[r2SCAN] MnGa2O4 (C2/m), (010) surface, 6.0 Å film (remark: not the ground state): maximum local spin moment = 4.325 μ_B
[r2SCAN0] trigonal dimagnesium silicate (Mg2SiO4) (P-3m1, no. 164), Pt substituting for Si (Pt_Si), 1 in 6: calculated width of the largest electronic gap close to EF = 4.939 eV, calculated occupied-unoccupied gap = 4.939 eV; vs experiment: undoped Mg2SiO4 (forsterite, Pnma): band gap = 8.8 eV
[HSE06] orthorhombic Ag3 F7 Fe1 (Cmmm, no. 65) (remark: not the ground state): N(E) within ~0.4 eV of EF = 0.106 states/eV per atom, spin polarisation in the vicinity of the Fermi level = 100 %, maximum local spin moment = 4.258 μ_B
[PBEsol] orthorhombic Ba3 La1 O4 (Pmn2_1, no. 31): N(E) within ~0.4 eV of EF = 0.443 states/eV per atom
[HSE06] Cs2MnBr6, (111) film, about 12 Å thick (on the ordered crystal's own axes), with K for the outermost Cs: calculated band-gap energy = 1.4 eV
[SevenNet-l3i5 (machine-learned potential)] tetragonal Ir1 Ni1 Sb2 Sr1 (P4/nmm, no. 129), (100) surface, 6.8 Å film: surface energy = 0.6 J m-2
[r2SCAN] monoclinic Al2 Nb1 Ta2 W3 (C2, no. 5): N(E) within ~0.4 eV of EF = 0.860 states/eV per atom, energy relative to the composition-weighted average of Ta3W3Al2 and Nb3W3Al2 in their R32 forms = -0.137 meV atom⁻¹
[r2SCAN] tetragonal Hf1 Mo1 Si4 (P4/mmm, no. 123), neutral Si vacancy (V_Si) (14-fold site), 24-atom cell: average outward breathing displacement of the defect's nearest neighbours = -0.017 Å, maximum host-atom displacement = 0.163 Å